DFT results

cubic BiGa8Sb7 (F-43m) / r2SCAN+rVV10 / average volume per atom: 29 Å³ per atom